First-principles data

With r²SCAN+U, we obtain for BeCr2O4 (Pnma) a net magnetization of 0.00 μB per atom.

With GGA-PBEsol, we obtain for hexagonal Al1 Ca1 Ge1 (No. 186) a cell volume per atom of 22.5 Å^3/atom.